LiNbO3-type TaLiO<sub>3</sub> | HSE06 | magnetic moment 0.00 μB per atom